First-principles data

TM run on Ti₂W₃ [R-3m] finished: density of states within about 0.2 eV of the Fermi level = 1.132 states/eV per atom
PBEsol run on TiCo6Sn6 [P6/mmm], (10-11) surface, 8.0 Å film (remark: doubtful) finished: density of states within about 0.2 eV of the Fermi level = 1.103 states/eV per atom, spin polarisation near the Fermi level = -22.38 %, largest spin moment on one atom = 1.047 μB